a single Au adatom on Rh(111) under 3% of biaxial tension | DFT (PBEsol) | nearest-neighbor Rh distance at the saddle point of the minimum-barrier hop 2.58 Å | adatom height at the transition state of the easiest hop, relative to the clean surface's outermost atom 2.11 Å | q<sub>Bader</sub> at the saddle point of the easiest hop -0.17 e | absolute value of the Hirshfeld-projected spin moment on the adatom, easiest-hop TS 0.00 μB